DFT results

| Formula | Space group | Method | Enthalpy of formation [eV/atom] | measured |
|---|---|---|---|---|
| rutile TaO2 | P42/mnm | DFT (r2SCAN) | -2.81 | - |
| P1 Ti1 | P6_3/mmc | DFT (r2SCAN) | -1.31 | formation enthalpy = -283 kJ/mol (hexagonal, 298 K) |